Calculated properties

Compound	Symmetry	Theory	Remark	Result
ZnMgNa2As2	P-4m2, #115	LDA+SOC	-	direction-averaged hole mass mh (harmonic mean) 0.104 m₀
Cu6SnWS8	F-43m	PBEsol	-	direction-averaged hole mass mh (harmonic mean) 0.334 m₀; GH 24.99 GPa; Hill-averaged Young's modulus 66.65 GPa; C11 89.59 GPa; C12 55.12 GPa; C44 32.06 GPa
InAl3AsSb3	Pm	LDA	doubtful: the gap is so narrow that the bands may be inverted	direction-averaged hole mass mh (harmonic mean) 0.115 m₀
AgYNa2I2Br4	P1, #1	r2SCAN	-	direction-averaged hole mass mh (harmonic mean) 1.329 m₀; GH 6.57 GPa; Hill-averaged Young's modulus 17.47 GPa; max. Γ phonon freq. (computed cell) 199.5 1/cm; polycrystalline Poisson's ratio ν (Hill average) 0.331; longitudinal wave velocity of the polycrystalline aggregate 2.531 km/s
NaKTe	P-62m, #189	HSE06	-	direction-averaged hole mass mh (harmonic mean) 0.716 m₀
Li2ZnIn2Se4S	Cm	PBEsol	-	direction-averaged hole mass mh (harmonic mean) 0.400 m₀
CdK2Cl2Br2	I4/mmm, #139	WC	doubtful	direction-averaged hole mass mh (harmonic mean) 1.886 m₀
TiZnCu2S4	I-42m, #121	LDA	doubtful	direction-averaged hole mass mh (harmonic mean) 3.354 m₀
AuAgBeSiS4	I-4, #82	r2SCAN	-	direction-averaged hole mass mh (harmonic mean) 1.008 m₀; max. Γ phonon freq. (computed cell) 514.3 1/cm
ZnCd2SeTe2	I-4m2, #119	PBEsol	-	direction-averaged hole mass mh (harmonic mean) 0.144 m₀; GH 17.32 GPa; Hill-averaged Young's modulus 46.32 GPa; C11 75.58 GPa; C12 26.47 GPa
Ga4TeSe2S	Cm, #8	HSE06+D3(BJ)	-	direction-averaged hole mass mh (harmonic mean) 0.325 m₀; GH 23.27 GPa; Hill-averaged Young's modulus 57.34 GPa; max. Γ phonon freq. (computed cell) 327.2 1/cm; polycrystalline Poisson's ratio ν (Hill average) 0.232
LaHTeSe	Pm	rVV10	doubtful	direction-averaged hole mass mh (harmonic mean) 0.558 m₀
AlGa2ScN4	Pmm2, #25	TASK	doubtful	direction-averaged hole mass mh (harmonic mean) 1.279 m₀
Al2Si2S3O3	P1	PBEsol	-	direction-averaged hole mass mh (harmonic mean) 1.164 m₀; GH 54.96 GPa; Hill-averaged Young's modulus 139.4 GPa; max. Γ phonon freq. (computed cell) 850.0 1/cm; polycrystalline Poisson's ratio ν (Hill average) 0.268; longitudinal wave velocity of the polycrystalline aggregate 7.671 km/s
BiSbSTeSe	Cm, #8	HSE06+D3(BJ)	-	direction-averaged hole mass mh (harmonic mean) 0.095 m₀; energy of mixing ΔE_mix (reference states: BiSbSTe2 and BiSbSSe2, both in space group C2/m) 5.872 meV per atom
Sr2SeS2	C2/m, #12	r2SCAN	-	direction-averaged hole mass mh (harmonic mean) 0.726 m₀
Ag2BaSiS4	I-42m, #121	PBEsol	-	direction-averaged hole mass mh (harmonic mean) 0.480 m₀; GH 16.10 GPa; Hill-averaged Young's modulus 44.14 GPa; C11 86.66 GPa; C12 74.81 GPa; C13 43.44 GPa
Al3NP2	Imm2, #44	r2SCAN	-	direction-averaged hole mass mh (harmonic mean) 0.496 m₀; GH 66.49 GPa; Hill-averaged Young's modulus 167.1 GPa; polycrystalline Poisson's ratio ν (Hill average) 0.257; hardness (Vickers, empirical estimate) 10.04 GPa
NiPtTi2Ge2	P-4m2, #115	LDA	-	direction-averaged hole mass mh (harmonic mean) 0.723 m₀
Be3Cd2S2Te3	R3m, #160	HLE17	-	direction-averaged hole mass mh (harmonic mean) 0.477 m₀
ZnSr2PAs	P21/m, #11	r2SCAN+D3(BJ)	-	direction-averaged hole mass mh (harmonic mean) 0.225 m₀
ZrTl2Br6	C2/m, #12	MVS	-	direction-averaged hole mass mh (harmonic mean) 1.715 m₀
TiAg3KSe4	P-43m, #215	PBEsol+SOC	-	direction-averaged hole mass mh (harmonic mean) 0.579 m₀; GH 2.91 GPa; Hill-averaged Young's modulus 8.49 GPa; C11 52.89 GPa; C12 27.70 GPa
SrInP	P3m1	WC	-	direction-averaged hole mass mh (harmonic mean) 0.246 m₀